{"formula": "monoclinic gallium(III) oxide", "case": "(Li_Ga + S_O) complex, charge +1, spin 1/2, on the Ga site with 4 O at a mean 1.84 Å and the O site with 3 Ga at a mean 1.91 Å, about C1 symmetry, nucleus: Li with 4 O at 1.79 to 2.22 Å, 1 S at 2.47 Å and 1 Ga at 2.50 Å, part of the defect, 2.47 Å from the atom with the most spin", "xc": "DD-PBE0 on HSE06 geometries", "remark": "this charge is never the stable one", "isotropic ⁷Li hyperfine coupling a [MHz]": -0.75, "axial ⁷Li hyperfine coupling b (A∥ = a + 2b) [MHz]": 1.12, "quadrupole coupling eQVzz/h of ⁷Li [MHz]": 0.33, "net spin on the atom (in its Voronoi cell) [electrons]": -0.001}
{"formula": "wurtzite GaN", "sg": "P63mc", "case": "Li on Ga's site next to S on N's site, charge +1, spin 1, about Cs symmetry, nucleus: Li with 3 N at 1.88 to 2.13 Å, 1 S at 2.29 Å and 1 Ga at 2.69 Å, part of the defect, 2.12 Å from the atom with the most spin", "xc": "PBEsol on HSE06 geometries", "remark": "rough, as it's sensitive to the k-mesh", "isotropic ⁷Li hyperfine coupling a [MHz]": 1.54, "axial ⁷Li hyperfine coupling b (A∥ = a + 2b) [MHz]": 1.22}
{"formula": "wurtzite aluminum nitride", "sg": "P6_3mc, hexagonal", "case": "(Li_Al + Si_Al) complex, charge 0, spin 1/2, about C1 symmetry, nucleus: Li with 4 N at 1.93 to 2.36 Å, part of the defect, 2.36 Å from the atom with the most spin", "xc": "r²SCAN on HSE06 geometries", "isotropic ⁷Li hyperfine coupling a [MHz]": -6.80, "axial ⁷Li hyperfine coupling b (A∥ = a + 2b) [MHz]": 2.30, "quadrupole coupling eQVzz/h of ⁷Li [MHz]": -0.38, "net spin on the atom (in its Voronoi cell) [electrons]": 0.018}